Calculations on NbW₂Mo₅ (I4/mmm, #139) with AM05 yield a calculated band gap of 0.00 eV.